HISS run on TiTaGaAl in Pmmm (remark: without LO-TO splitting) finished: highest phonon wavenumber at q = 0 (without LO–TO splitting) = 343 cm-1
PET-OMat-S (machine-learned potential) run on CaAuSb in P6_3mc, +1.2% uniaxial strain along [1-100] (remark: without LO-TO splitting) finished: highest phonon wavenumber at q = 0 (without LO–TO splitting) = 192 cm-1
HSE06 run on Na2SrMgBi2 in P-4m2 (remark: without LO-TO splitting) finished: highest phonon wavenumber at q = 0 (without LO–TO splitting) = 185 cm-1
SevenNet-l3i5 (machine-learned potential) run on Ti3HfCN3 in P4/mmm (remark: without LO-TO splitting) finished: highest phonon wavenumber at q = 0 (without LO–TO splitting) = 700 cm-1
r²SCAN run on Ga7P3As4 in R3m (remark: without LO-TO splitting) finished: highest phonon wavenumber at q = 0 (without LO–TO splitting) = 377 cm-1
HSE12 run on phi-AgIn2 (remark: doubtful: differences from other cells or methods may come from unequal k-meshes, smearings or other settings; without LO-TO splitting) finished: highest phonon wavenumber at q = 0 (without LO–TO splitting) = 179 cm-1
PBEsol run on GaAl3P3Sb in Cm (remark: without LO-TO splitting) finished: highest phonon wavenumber at q = 0 (without LO–TO splitting) = 420 cm-1
PET-OMat-S+D3(BJ) (machine-learned potential) run on Ag2HfI6 in R-3, on the lattice of Na2HfI6 (remark: without LO-TO splitting) finished: highest phonon wavenumber at q = 0 (without LO–TO splitting) = 136 cm-1
HSE06 run on NbSi3CGe3 in Amm2 (remark: without LO-TO splitting) finished: highest phonon wavenumber at q = 0 (without LO–TO splitting) = 807 cm-1
rVV10 run on BaGe2Br6 in C2/m, on the lattice of PbGe2Br6 (remark: without LO-TO splitting) finished: highest phonon wavenumber at q = 0 (without LO–TO splitting) = 173 cm-1
PET-OMAD-S (machine-learned potential) run on PdCuZn in I4mm (remark: without LO-TO splitting) finished: highest phonon wavenumber at q = 0 (without LO–TO splitting) = 208 cm-1
N12 run on ZnMgPtSb in F-43m (remark: without LO-TO splitting) finished: highest phonon wavenumber at q = 0 (without LO–TO splitting) = 222 cm-1
PET-OMAD-S (machine-learned potential) run on CsNaS in P6_3/mmc (remark: without LO-TO splitting) finished: highest phonon wavenumber at q = 0 (without LO–TO splitting) = 234 cm-1
PBEsol run on ScInN2 in R3m, +1.5% uniaxial strain along [0001], other dimensions held (remark: without LO-TO splitting) finished: highest phonon wavenumber at q = 0 (without LO–TO splitting) = 573 cm-1
PET-OMat-S (machine-learned potential) run on LiLu2RuO6 in P2_1/c, -0.8% uniaxial strain along [010] (remark: without LO-TO splitting) finished: highest phonon wavenumber at q = 0 (without LO–TO splitting) = 661 cm-1
HSE06 run on Zn4CuGaAs in P4/mmm (remark: without LO-TO splitting) finished: highest phonon wavenumber at q = 0 (without LO–TO splitting) = 173 cm-1